Simulation summary

zinc-blende GaAs, Ga-site Pd (PdGa), charge -1, spin 1, about C3v symmetry, nucleus: As with 3 Ga at 2.41 Å and 1 Pd at 2.46 Å, 2.46 Å from the atom with the most spin by PBEsol on HSE06 geometries (remark: the ground state is unsure; sensitive to the k-mesh; rough, as it's sensitive to the k-mesh; the isotropic part lacks core polarization; in a test radical the isotropic part was over 25% off the all-electron value) → A_iso(⁷⁵As) -13.7 MHz, b(⁷⁵As) (anisotropic hf term, A∥ = a + 2b) -2.43 MHz